With G0W0 with spin-orbit coupling, we obtain for HgZn₂Te₃ in Cc a calculated Eg of 1.30 eV.
With HSE, we obtain for Ba₂ZnO₃ in Immm a calculated smallest direct band-gap energy Eg,dir of 2.14 eV and a calculated electronic band gap Eg with SOC included of 2.14 eV.
With r2SCAN0, we obtain for LiMg₇(IO₄)(SO₄)₇ in P1 a D_calc of 3.23 g/cm³ and a decomposition energy ΔEd (compound minus competing phases) of 50 meV per atom.
Calculations on Ir₃₂ZnAl₃₁ in R3m with r²SCAN yield a D_calc of 13.56 g/cm³, a decomposition energy ΔEd (compound minus competing phases) of 63 meV per atom, an E_coh per atom of 6.28 eV/atom and a DOS(EF) of 0.19 per eV per atom.
With HSE, we obtain for As2O5 in P41212 a calculated Eg of 3.73 eV.
With r²SCAN, we obtain for Sr₄IrO₆ in R3̄c (remark: the magnetic order is undecided) a magnetization M of 0.09 μ_B/atom.
With r²SCAN, we obtain for Cs20Li2Cu8TiNb8MoTe40 in C2 an average sound velocity vm of 1.12 km/s, a maximum speed of sound in any direction of 3.03 km/s, a lowest elastic wave velocity along any direction of 0.45 km/s, a Zac (polycrystalline) of 9.8 MRayl and a Cahill–Watson–Pohl κL,min at T = 300 K of 0.20 W/(m K).
Calculations on NiAlO(AsO4) in P-1 with r2SCAN+U yield an E_form of -2.04 eV/atom.